Calculations on ZrBr (space group C2/m) with DFT-PBE yield an energy relative to competing phases of 147 meV per atom and a total DOS at the Fermi energy of 0.54 per eV per atom.
Calculations on CsCoS$_2$ (space group Immm, orthorhombic) with r2SCAN+rVV10 yield a ΔH$_f$ of -0.86 eV per atom.
With DFT (r2SCAN), we obtain for LaAuSi (space group P-6m2, hexagonal) a ΔH$_f$ of -0.93 eV per atom.
Calculations on KLiS$_2$O$_7$ (space group C2, monoclinic) with DFT (r2SCAN) yield a net spin moment of 0.00 μB per atom.
Calculations on MgPtCuIn (space group F-43m, cubic) with DFT (r2SCAN) yield a net spin moment of 0.00 μB per atom.
With a study of an altermagnet's splitting in HSE06 (with r2SCAN+U's k-mesh correction), we obtain for Pb$_2$VMoO$_6$ (space group P2$_1$/c, monoclinic) (remark: from a coarse k-mesh) a HSE06-calculated average altermagnetic (AM) splitting of opposite-spin bands of 0.118 eV.
With r2SCAN+rVV10, we obtain for PaNS (space group P4/nmm, tetragonal) (no spin) a calculated smallest direct gap of 0.18 eV.
With r2SCAN+rVV10, we obtain for Ca$_3$LaBi$_3$ (space group R3c, rhombohedral) a cell volume per atom of 32.5 Å^3/atom.
With r2SCAN+rVV10, we obtain for RbKPb$_2$S$_3$ (space group Cc, monoclinic) a calculated bandgap of 1.87 eV.
Calculations on La$_2$Pt$_2$Pb (space group P4/mbm, tetragonal) with DFT-PBE yield a cell volume per atom of 25.6 Å^3/atom.
Calculations on Ti$_2$WB$_2$C$_2$ (space group P-6m2, hexagonal) with r2SCAN+rVV10 yield a cell volume per atom of 9.7 Å^3/atom.
Calculations on AgAuTcI$_6$ (space group R3, rhombohedral) with r2SCAN+rVV10 yield a max. atomic moment of 2.18 μ_B, a J$_s$ of 0.00 T and an energy of the lowest non-ferromagnetic order relative to the ferromagnetic state of -22 meV per magnetic atom.